{"formula": "rhombohedral Ba2PtAl (11-20)", "sg": "#160", "case": "t_film = 4.4 Å", "xc": "DFT (LDA)", "work function φ [eV]": 2.68}
{"formula": "Ca3IrAl3Si2", "case": "(10-10) film, about 12 Å thick (on the ordered crystal's own axes), with Mg for the outermost Ca", "xc": "DFT (PBEsol)", "work function φ [eV]": 4.06}
{"formula": "monoclinic caesium tetraiodomercurate", "sg": "#4", "case": "Br_I defect (site 3 of 4), substituted fraction x = 1/16", "xc": "PBEsol+D3(BJ)", "calculated max. energy gap near E_F [eV]": 2.263, "calculated gap between the highest occupied and lowest unoccupied levels [eV]": 2.263}
{"formula": "monoclinic CdHgZn3S5", "sg": "#6", "xc": "DFT (LDA)", "orientationally averaged effective hole mass (harmonic average) [m_0]": 0.346}
{"formula": "monoclinic Al3P2As", "sg": "#4", "case": "Sn_P defect (site 2 of 2), substituted fraction x = 1/16", "xc": "DFT (LDA)", "remark": "doubtful: it includes the strain energy of another functional's geometry", "substitution energy [eV]": 2.77}
{"formula": "tetragonal Sr2PdPt3Sb4", "sg": "#115", "xc": "r²SCAN+SOC", "DOS near E_F (about ±0.4 eV) [states/eV per atom]": 0.460}
{"formula": "triclinic Ba3SrCu4O6", "sg": "#1", "xc": "MACE-MPA-0+D3(BJ) (machine-learned potential)", "B_0 [GPa]": 48}
{"formula": "Pt3Ag2", "case": "(0001)-oriented film, thickness ≈ 12 Å, Cu substituted for the outermost Pt", "xc": "hybrid DFT (HSE06)", "calculated VBM–CBM gap [eV]": 0.00}
{"formula": "tetragonal RuInSn", "sg": "#127", "xc": "DFT (PBEsol)", "ΔH_f [eV/atom]": -0.12}
{"formula": "trigonal BaSrMgH6", "sg": "#156", "xc": "PBE0", "photon energy at which the absorption coefficient reaches 10 μm⁻¹ [eV]": 5.127, "power reflection coefficient at 589 nm [%]": 11.40, "refractive index at 589 nm": 2.020, "k at 589 nm": 0.000, "refractive index at 193 nm": 2.626, "k at 193 nm": 1.293}
{"formula": "monoclinic Sc4Ni4Ga3Si", "sg": "#10", "xc": "PET-OMat-S (machine-learned potential)", "B_0 [GPa]": 112}
{"formula": "tetragonal calcium scandium oxide", "sg": "#141", "case": "Se_O defect, substituted fraction x = 1/16", "xc": "hybrid DFT (HSE06)", "substitution energy [eV]": 3.91}